{"formula": "MoCr2Si6", "sg": "C222", "case": "p-type transport", "xc": "r2SCAN + spin-orbit coupling", "remark": "The undoped crystal's own electrons and holes change the coefficient by 10 μV/K or more up to 10¹⁹ per cm³ at 600 K and up to 10²⁰ at 900 K, and the second set's often at heavier doping and lower temperature too. Those values hang on the gap, and on giving electrons and holes the same relaxation time. HSE06 gives these bands a gap of 1.10 eV", "absolute Seebeck coefficient S(T = 300 K) at doping level N = 1e+18 cm⁻³ [μV/K]": 533, "absolute Seebeck coefficient S(T = 300 K) at doping level N = 1e+19 cm⁻³ [μV/K]": 338, "absolute Seebeck coefficient S(T = 300 K) at doping level N = 1e+20 cm⁻³ [μV/K]": 162, "absolute Seebeck coefficient S(T = 300 K) at doping level N = 1e+21 cm⁻³ [μV/K]": 71}